Simulation summary

Formula	Symmetry	System	Method	Remark	Site energy (0.9 Å from the fault's middle towards the cation face, in hexagonal stacking) [eV]	Site energy (1.6 Å from the fault's middle towards the anion face, in cubic stacking) [eV]
SiC	P6₃mc	Al on C's site at the quadruple Shockley stacking fault (4,4) on (0001), 4H polytype, Zhdanov numbers counted towards the Si face, charge -1, relative to its cubic site in the bulk on the polar fault's lower-energy side	PBEsol on rescaled r2SCAN geometries (VASP)	not checked against measurements; uncertain by about 0.01 eV from the potential step across the fault	0.092	0.077